According to hybrid DFT (HSE06), Pt on Si's site next to Sb on Si's site in diamond cubic Si (space group Fd-3m) (net spin 1 μB at charge 0 and 0 μB at charge -1) (remark: the spin is unsure) has a total mass-weighted distortion ΔQ (0/-1) of 4.13 amu^½ Å and a largest atomic displacement between the 0 and -1 charge states of 0.21 Å.
According to HSE06 ΔSCF on r²SCAN+rVV10 geometries, a Cl atom (bonded to Si) of intact adsorbed SiHCl3 on clean anatase TiO2(101) (0.86 nm⁻² coverage) (remark: not checked against measurements; at best metastable, as a reacted form is lower) has a ΔBE(Cl 2p3/2) vs. Cl bonded to Si in SiHCl3(g) of -0.41 eV.
According to DD-PBE0 on HSE06 geometries, Bi on Si's site in α-quartz SiO2 (space group P3221) (charge 0, spin 1/2, about C1 symmetry, nucleus: O with 1 Si at 1.62 Å and 1 Bi at 2.11 Å, with the most spin) (remark: the sign means little, as η is near 1) has an e²qQ/h for ¹⁷O of -6.05 MHz.
According to r²SCAN on r²SCAN+rVV10 geometries, a Hf atom (in Cl2Hf; bonded to 2 Cl, and to 3 Ta of the surface) of reacted HfCl4 (split into Cl2Hf (on Ta) and 2 × Cl (on Ta)) on bare θ-TaN(0001), ending in Ta (1.12 nm⁻² coverage) (remark: the surface is metastable, as it has a lower form; other products may be lower) has an initial-state Bader charge of Hf (no core hole) of 1.20 e, a Bader charge on Hf in the core-hole state, including the charge of the hole of 0.72 e and a Bader electron gain ΔN of the adsorbate in response to core ionization (overestimates the transferred charge) of 1.36.
According to LC-ωPBE-D3(BJ)/SMD//B3LYP-D4, the aqueous cleavage of the Si-H bond of SiF3-H by HF with H3O⁺ (3 further explicit waters, etchant at 1 mol/L, its parts already together, associative path) (remark: this method missed its lab check; the change with temperature is unreliable) has a log10 k (Eyring, per bond, k in s⁻¹, 80 °C, 1 M preassociated etchant) of 0.1.
At the TASK level, interstitial H near the interface of amorphous La2O3 on amorphous HfO2 (5.3 Å into the amorphous La2O3 from interface 2, bonded to 1 La + 1 O at charge +1, bonded to 3 La at charge -1) (remark: one site in one model; a metastable level in HSE06; includes a wider rearrangement of the stack; the H stays a proton, with its electrons on the stack's own atoms; the same calculation in HSE06 missed its lab check) shows a thermodynamic transition level ε(+1/0) relative to the valence band maximum of amorphous La2O3 of 4.18 eV and a thermodynamic transition level ε(0/-1) relative to the valence band maximum of amorphous La2O3 of 0.81 eV.
At the hybrid DFT (HSE06) level, P_Si in sinoite (disilicon dinitride oxide) (overall spin moment 1 μB when the defect charge is 0, 0 μB when it is -1) (remark: one charge is never the lowest (negative U); it has rearranged away from the named sites; one vibration describes it poorly; such barriers missed their lab check, and real ones can be far lower) shows an electron capture barrier Eb (classical, CCD, initial charge state q = 0) of 0.07 eV and an activation barrier for capture of an electron at charge 0, Marcus model of 0.00 eV.
According to rev-vdW-DF2, the surface reaction CH3C(CH)(CH2)NH2_ads → CH3C(C)(CH2)NH2_ads + H_ads on single-crystal Pt(111) has a TS C···H distance (bond cleavage) of 1.50 Å, a transition-state imaginary-mode wavenumber with immobile slab atoms, sign dropped of 779 cm-1, a net Bader charge on the adsorbate in the activated complex of 0.05 e and a zero-point energy correction to the forward activation energy of -0.16 eV.